Simulation summary

At the HSE06 (partly with r²SCAN force constants) + T-matrix and Boltzmann transport level, a sodium dopant on a silicon site in 4H-silicon carbide (4H structure, k site of the Si sublattice, charge state 0, 2S = 3, n$_{def}$ = 1e20 cm⁻³, isotropic average) (remark: the same calculation in r2SCAN missed its lab check; leaves out scattering by the defect's spin or reorientation; the change in the bonds probably reaches beyond the atoms calculated; from a small supercell, whose images affect the defect strongly) shows a lattice thermal conductivity at 300 K (with only the defect's mass change) of 459 W/(m K) and a lattice thermal conductivity at 300 K (with only the defect's force-constant change) of 180 W/(m K).